Simulation summary

r2SCAN+rVV10 gives polar orthorhombic (Pca21) Hf0.5Zr0.5O2 with Se on 3.12% of the anion sites (σ = 0, single SQS configuration, Hf16Zr16O62Se2) an average transverse effective charge Z*_T of Hf of 5.26 e, an average transverse effective charge Z*_T of Zr of 5.32 e, an average transverse effective charge Z*_T of O of -2.67 e and an average transverse effective charge Z*_T of Se of -1.78 e.

r2SCAN+rVV10 predicts that polar orthorhombic (Pca21) HfO2 ((101) film at -1% biaxial strain) has an average transverse effective charge Z*_T of Hf of 5.20 e and an average transverse effective charge Z*_T of O of -2.60 e.

r2SCAN+rVV10 gives polar orthorhombic (Pca21) Hf0.5Zr0.5O2 ((011) film at +3% biaxial strain, one quasi-random Hf16Zr16O64 cell) an average transverse effective charge Z*_T of Hf of 5.24 e, an average transverse effective charge Z*_T of Zr of 5.32 e and an average transverse effective charge Z*_T of O of -2.64 e.